Simulation summary

Crystal, Symmetry, Case, Method, Result
titanium monosilicide (TiSi), "Cmmm, No. 65", "(010) facet, 6.3 Å film", r2SCAN meta-GGA, vacuum work function 3.55 eV
NbMoS4, "C2/m, No. 12", -, PBE+D3(BJ), formation enthalpy -1.08 eV atom⁻¹